When the reaction HfCpCl3 → Hf(C5H5)Cl2* + Cl* (HfCpCl3 = trichloro(cyclopentadienyl)hafnium) at a full inhibitor layer of acetylacetone (enol) (bound by Hacac → C5H7O2* + ½ H2; 2.7 per nm²) on bare W(110) surface (1.48 nm² cell) is calculated with rev-vdW-DF2//r²SCAN+rVV10 (remark: not checked against measurements; from a constrained structure, not a true saddle), the apparent activation energy relative to the separated reactants is 1.23 eV and the ΔE‡ (from the adsorbed state) is 1.71 eV.
When the reaction RuO4 → RuO3* + O* at a full inhibitor layer of isopropanol (bound by iPrOH → C3H7O* + ½ H2; 3.8 per nm²), less one molecule per cell, on bare Ru(0001) surface (1.57 nm² cell) is calculated with optB88-vdW//r²SCAN+rVV10 (remark: not checked against measurements; an unconfirmed saddle), the apparent activation energy relative to the separated reactants is -4.86 eV and the E_TS(inhibited) − E_TS(uninhibited), each at its best site is -0.30 eV.
When the reaction Si-OH + NH3 → Si-NH2 + H2O of one molecule with one Si-OH bond in a-SiO₂ with OH:Si = 1:6 (Si₃₆O₇₅H₆ cell) (at one 1.61 Å bond picked for a low transition state, with the attacked Si bonded to 4 O, and the leaving O to 1 H and 1 Si at an angle of 125° to the bond) is calculated with rev-vdW-DF2 on r²SCAN+rVV10 geometries (remark: barely checked against measurements; the glass is a bond-switching model; probably about 0.2 eV too low, to judge by coupled cluster on molecules), the reaction barrier measured from the free molecule and the empty glass is 0.83 eV.
When the reaction Si-CH3 + CH3OH → Si-OCH3 + CH4 of one molecule with one Si-CH3 bond in amorphous SiCN:H with a hydrogen content of 39 at.% (simulation cell Si₃₆N₂₂C₂₈H₅₄) (at one 1.86 Å bond picked for a low transition state, with the attacked Si bonded to 2 N and 2 C, and the leaving C to 3 H and 1 Si at angles of 110°, 111° and 112° to the bond) is calculated with r²SCAN on r²SCAN+rVV10 geometries (remark: barely checked against measurements; the glass is a bond-switching model; probably about 0.2 eV too low, to judge by coupled cluster on molecules), the reaction barrier measured from the free molecule and the empty glass is 1.58 eV and the E_TS − E(lowest state of the molecule beside the bond) is 1.73 eV.